Q: What does revPBE give for 2H-tungsten(IV) selenide?
A: The mean electron effective mass is 0.46 m_e.

Task: estimate the GGA-PBE result for ordered LiTa0.5Nb0.5O3 (R3) (2/2 superlattice) (remark: doubtful).
Answer: mean electron effective mass 1.26 m_e

Task: estimate the PBE+D3 result for BaSrO4 (Amm2) (1 + 1 superlattice).
Answer: mean electron effective mass 1.03 m_e

Task: estimate the GGA-PBEsol result for CuAu-ordered Ga2PAs (P-4m2).
Answer: mean electron effective mass 0.07 m_e

Task: estimate the r²SCAN result for Sr2Ca2As2O (I4/mmm) (1/1 superlattice).
Answer: mean electron effective mass 0.33 m_e

Task: estimate the MS2 result for Ba2CuO2Br (R-3m).
Answer: mean electron effective mass 0.87 m_e

Task: estimate the WC result for PbZrO3 (lead zirconium oxide) (P4mm).
Answer: mean electron effective mass 0.32 m_e

Q: What does r2SCAN+rVV10 give for ordered GeS0.25Se0.25Te0.5 (Pm)?
A: The mean electron effective mass is 0.34 m_e.